DFT results

AlLa3O6 in Cmc21
functional: DFT (r2SCAN)
elastic constant C11: 195 GPa
elastic constant C12: 73.5 GPa
elastic constant C13: 92.0 GPa
elastic constant C22: 189 GPa
elastic constant C23: 93.7 GPa
elastic constant C33: 234 GPa

Zn3Al2Se6 in R3
functional: DFT (r2SCAN)
elastic constant C15: -0.2 GPa

PtAgPS2 in Cmc21
functional: DFT (r2SCAN)
elastic constant C11: 164 GPa
elastic constant C12: 91.6 GPa
elastic constant C13: 55.7 GPa
elastic constant C22: 165 GPa
elastic constant C23: 71.4 GPa
elastic constant C33: 227 GPa

4H-gallium monoselenide
functional: r2SCAN+rVV10 and r2SCAN
elastic constant C11: 104 GPa
elastic constant C12: 27.7 GPa
elastic constant C13: 9.8 GPa
elastic constant C33: 33.0 GPa
elastic constant C44: 9.1 GPa

La4O4Se3 in Amm2
functional: DFT (r2SCAN)
elastic constant C11: 146 GPa
elastic constant C12: 46.5 GPa
elastic constant C13: 47.0 GPa
elastic constant C22: 171 GPa
elastic constant C23: 60.5 GPa
elastic constant C33: 117 GPa

HgAg2GeTe2S2 in C2
functional: r2SCAN+rVV10 and r2SCAN
elastic constant C11: 58.8 GPa
elastic constant C12: 35.6 GPa
elastic constant C13: 28.8 GPa
elastic constant C22: 52.5 GPa
elastic constant C23: 36.9 GPa
elastic constant C33: 60.4 GPa

MgGa2S4 (magnesium gallium sulfide) in I-4
functional: DFT (r2SCAN)
elastic constant C11: 63.4 GPa
elastic constant C12: 28.5 GPa
elastic constant C13: 37.8 GPa
elastic constant C33: 62.7 GPa
elastic constant C44: 37.1 GPa
elastic constant C66: 30.6 GPa

PtLaSbO6 in P312
functional: DFT (r2SCAN)
elastic constant C11: 254 GPa
elastic constant C12: 142 GPa
elastic constant C13: 108 GPa
elastic constant C33: 171 GPa
elastic constant C44: 59.8 GPa
elastic constant C15: 18.1 GPa

Hf3SnO8 in P2
functional: DFT (r2SCAN)
elastic constant C46: -3.7 GPa

Li6PS5I in Cc
functional: DFT (r2SCAN)
elastic constant C44: 15.0 GPa
elastic constant C55: 14.3 GPa
elastic constant C66: 14.0 GPa
elastic constant C15: 0.7 GPa
elastic constant C25: 0.4 GPa
elastic constant C35: 0.6 GPa

VNbBaO6 in P3
functional: DFT (r2SCAN)
elastic constant C15: 19.6 GPa

CaGa2O4 (monocalcium gallate) in Pna21
functional: DFT (r2SCAN)
elastic constant C11: 176 GPa
elastic constant C12: 61.5 GPa
elastic constant C13: 78.4 GPa
elastic constant C22: 121 GPa
elastic constant C23: 37.3 GPa
elastic constant C33: 168 GPa